Calculated properties

We ran DFT-r2SCAN on the (100) surface plane of MgZn₂S₃ (Cmc2₁) and found that its E_ad (intact H₂, r2SCAN) is -0.06 eV.

We ran DFT-r2SCAN on the (011) surface plane of Co₃NiAlSi₃ (Pm) (remark: on the AlSi side of (011), C next to Co, H to Al and Co) and found that its r2SCAN energy of CH₄ fragments coadsorbed on neighboring sites is 0.69 eV.

When actinium(III) iodide (P2₁/m) is calculated with r²SCAN+rVV10, the Debye-averaged speed of sound is 1.30 km s⁻¹, the maximum speed of sound in any direction is 2.57 km s⁻¹, the slowest speed of sound in any crystal direction is 0.95 km s⁻¹, the polycrystalline acoustic impedance is 10.1 MRayl and the amorphous limit of the lattice thermal conductivity at 300 K from the Cahill model is 0.18 W/mK.

When Si3AsH6 (P-3) is calculated with DFT-r2SCAN, the mean atomic volume is 25 Å^3/atom.

When the (100) surface of Er3ZnN (Pnma) is calculated with DFT-r2SCAN, the surface energy γ is 1.4 J/m².

We ran DFT-r2SCAN on Th4Mg3Si2 (Amm2) and found that its computed electronic band gap is 0.0 eV.

We ran DFT-HSE06 on BPH (P-3m1) and found that its computed electronic band gap is 3.0 eV.

When Pm₈Al₃N₆ (P-3m1) is calculated with DFT-r2SCAN, the G-modulus is 74 GPa and the E-modulus is 182 GPa.

We ran r²SCAN+rVV10 on Na₃SbO (P-1) and found that its enthalpy of formation is -1.1 eV atom⁻¹.

We ran DFT-r2SCAN on Y₃InAs₂Te₂ (R-3m) and found that its G-modulus is 36 GPa and its E-modulus is 86 GPa.

When MnFeRhSb₂(PO₄)₆ (R3) is calculated with r²SCAN+U, the site magnetic moment (max.) is 4.41 μ_B, the saturation magnetic polarisation J_s is 0.00 T and the FM stabilisation energy against the most favourable competing order is -3 meV per magnetic atom.

We ran r²SCAN+U on the (10-14) surface of NiHfO3 (R-3) and found that its surface energy γ is 1.1 J/m².